[DFT (LDA)] rutile TiO2 with 1 Y for Ti and 1 interstitial H in 16 formula units, lowest arrangement found, stress-free, space group P1, the ideal rutile cell's axes a ≤ b (remark: not checked against measurements; the rutile cell can't hold a distortion that may lower it; undoped rutile TiO2 comes out much too soft; includes local shifts around the defects): mean polar displacement of Ti along a = 0.014 Å, mean polar displacement of Ti along b = 0.016 Å, mean polar displacement of Ti along c = 0.018 Å
[r2SCAN molecular dynamics] (0001) surface of graphite, one impact of a neutral 36 eV Ar atom, incident along the normal, on a line that passes 0.70 Å from C at the top and 0.72 Å from C at the top, slab at 0 K, depths below the host's highest atom, negative above it (remark: one trajectory, not a mean): depth of the projectile (at 66.8 fs) = -0.75 Å, depth of the projectile (at 93.7 fs) = -1.37 Å, depth of the projectile (at 113.4 fs) = -2.00 Å, depth of the projectile (at 128.3 fs) = -2.60 Å, depth of the projectile (at 144.3 fs) = -3.30 Å